First-principles data

IrSrSi [P4/nmm]
functional: BEEF-vdW
DOS near EF (about ±0.4 eV): 0.494 states/eV per atom